First-principles data

Formula  Case  Method  Remark  Result
α-cristobalite SiO₂(101) slab with single (Q3) silanols at a coverage of 4.9 nm⁻²  C atom (in C7H9MgO3; bonded to H and 2 C; C-C 1.37 to 1.50 Å) of the adsorbed product of the step O-Mg(EtCp)* + O3 → O-Mg(EtCpO3)* (earlier: Mg(EtCp)2 binds at O-H and loses EtCp as EtCpH), areal coverage of 0.61 per square nanometer  HSE06 ΔSCF on r²SCAN+rVV10 geometries  its lab check passed, but had no case like this; the product may have lower forms  binding energy Eb of the carbon 1s level with respect to the vacuum level of the surface without adsorbates (calibrated to one measured line) 289.01 eV
aminated monoclinic HfO2(001), with 3.8 bridging NH2 and 3.8 bridging OH per nm²  C atom (in C6O6W; bonded to O and W, and to N of the surface) of reacted W(CO)6 (turned into C6H2NO6W (with NH2 from the slab, on Hf)), coverage 0.95 per nm²  PBEsol ΔSCF on r²SCAN+rVV10 geometries  its lab check passed, but had no case like this; the surface is metastable, as it has a lower form; other products may be lower; less sure, as electrons probably drifted into a level that the hole pulls down  binding energy Eb of the carbon 1s level with respect to the vacuum level of the surface without adsorbates (calibrated to one measured line) 291.35 eV
amorphous Al₂O₃ bearing 7.2 OH groups per square nanometer  C atom (in a molecule with no bond to the surface; bonded to H, 2 C and Pt; one of 4 alike) of intact adsorbed Pt(MeCp)Me3, areal coverage of 0.90 per square nanometer  r²SCAN ΔSCF on r²SCAN+rVV10 geometries  its lab check passed, but had no case like this; one small patch, and a learned potential made the glass; the surface is metastable, as it has a lower form  binding energy Eb of the carbon 1s level with respect to the vacuum level of the surface without adsorbates (calibrated to one measured line) 289.33 eV
hydroxylated (001) surface of anatase TiO₂ with 4.7 terminal OH groups per nm²  C atom (bonded to H, O and C, and to O of the surface) of intact adsorbed butanal, areal coverage of 0.78 per square nanometer  r²SCAN ΔSCF on r²SCAN+rVV10 geometries  the real surface's full reconstruction is left out; at best metastable, as a reacted form is lower; a bond of the surface opens  binding energy Eb of the carbon 1s level with respect to the vacuum level of the surface without adsorbates (calibrated to one measured line) 293.69 eV
hydroxylated (-111) surface of monoclinic ZrO₂ with 4.5 bridging OH groups per nm²  C atom (bonded to 3 H and N; C-N 1.45 Å; one of 9 alike) of intact adsorbed Ta(NMe2)5, areal coverage of 0.75 per square nanometer  PBEsol ΔSCF on r²SCAN+rVV10 geometries  its lab check passed, but had no case like this; at best metastable, as a reacted form is lower; a bond of the surface opens  binding energy Eb of the carbon 1s level with respect to the vacuum level of the surface without adsorbates (calibrated to one measured line) 289.57 eV
clean (0001) surface of ruthenium  C atom (bonded to 2 H and 2 C) of intact adsorbed Si(nPr)(OMe)3, areal coverage of 0.63 per square nanometer  RPBE ΔSCF on r²SCAN+rVV10 geometries  its lab check passed, but had no case like this  binding energy of the C 1s photoemission line (zero at the Fermi level, calibrated using one measured line) 284.89 eV
adsorbate-free cubic-phase TaN(100) with structural distortion  C atom (bonded to 3 H and C; one of 8 alike) of intact adsorbed Ti(OiPr)4, areal coverage of 0.65 per square nanometer  PBEsol ΔSCF on r²SCAN+rVV10 geometries  its lab check passed, but had no case like this; the thin slab distorts; the surface is metastable, as it has a lower form; the slab is probably too thin, so it may be 0.4 eV off; the hole is probably overscreened in this small cell  binding energy of the C 1s photoemission line (zero at the Fermi level, calibrated using one measured line) 285.60 eV